At the r²SCAN level, CaHf₂Sn₄ (space group I4/mmm) shows a shear modulus of 22 GPa and an E of 59 GPa.
According to r2SCAN+U, CoSnNb₂O₈ (space group C2/m) has a shear modulus of 83 GPa and an E of 215 GPa.